TiSnPtS6 in R3, rhombohedral, (0001) in-plane biaxial strain of +1.2% | DFT-LDA (remark: doubtful: the cells may differ in a second way, such as a distortion that only some of them made, so their differences needn't come from the stated change) | strain energy 2.499 meV atom⁻¹
Sr2CaO3 in P-3m1, trigonal, (0001) in-plane biaxial strain of -0.5% | rigid-ion Morse (force field) | strain energy 0.315 meV atom⁻¹ | average in-plane normal stress (+ tensile, − compressive) -0.659 GPa
RbPBr6 in C2/m, -1.5% biaxial strain in the (001) plane | DFT-LDA | strain energy 0.999 meV atom⁻¹ | average in-plane normal stress (+ tensile, − compressive) -0.376 GPa
Ti8NbVCo2 in I4/mmm, tetragonal, (001) in-plane biaxial strain of +3% | MACE-MPA-0 (machine-learned potential) | strain energy 11.05 meV atom⁻¹ | average in-plane normal stress (+ tensile, − compressive) 3.734 GPa
Si3Ge2Sn in P3m1, trigonal, uniaxially strained by -2.4% along [0001] | PET-OMat-S (machine-learned potential) | strain energy 5.637 meV atom⁻¹ | applied uniaxial stress (σ > 0 for tension) -3.074 GPa
Al3PAs2 in Imm2, orthorhombic, (001) in-plane biaxial strain of -3% | DFT (PBEsol) | strain energy 15.10 meV atom⁻¹ | average in-plane normal stress (+ tensile, − compressive) -3.748 GPa
CaBi2HfO6 in R3, -3.6% biaxial strain in the (0001) plane, other dimensions held | r2SCAN meta-GGA (remark: doubtful: two programs disagree under PBEsol) | strain energy 34.94 meV atom⁻¹
scheelite ScVO4, (001) in-plane biaxial strain of +1.5% | vdW-DF2 | strain energy 4.137 meV atom⁻¹ | average in-plane normal stress (+ tensile, − compressive) 3.804 GPa
ZrNbSn in I4/mmm, +3% biaxial strain in the (110) plane, other dimensions held | MACE-MPA-0 (machine-learned potential) | strain energy 39.33 meV atom⁻¹ | average in-plane normal stress (+ tensile, − compressive) 8.991 GPa
Cu3AsTe2Se2 in C2, monoclinic, uniaxially strained by +3% along [001] | HSE06 hybrid DFT | strain energy 3.004 meV atom⁻¹ | applied uniaxial stress (σ > 0 for tension) 1.342 GPa
Al3NPAs in P3m1, trigonal, (11-20) in-plane biaxial strain of +0.5% | PET-OMAD-S (machine-learned potential) | strain energy 0.444 meV atom⁻¹ | average in-plane normal stress (+ tensile, − compressive) 0.793 GPa
GaAl2P2As in P3m1, +2% uniaxial strain along [11-20] | GFN1-xTB (tight binding) | strain energy 2.360 meV atom⁻¹ | applied uniaxial stress (σ > 0 for tension) 1.710 GPa